* NbVNi₁₂In₂ [I4/mmm]: WC (remark: doubtful: it includes the strain energy of another functional's geometry) ΔH_mix relative to VNi₆In (P4/mmm) and NbNi₆In (P4/mmm) 3.581 meV per atom